A-type lanthanum oxide, Ge substitutional on La, charge 0, spin 1/2, about C3v symmetry, nucleus: La with 7 O at 2.34 to 2.78 Å, 6.65 Å from the atom with the most spin by DD-PBE0 on HSE06 geometries (remark: this charge is never the stable one; the isotropic part lacks core polarization) → ¹³⁹La isotropic hyperfine coupling constant 5.79 MHz, lanthanum-139 axial hyperfine parameter b (with A∥ = a + 2b) 0.13 MHz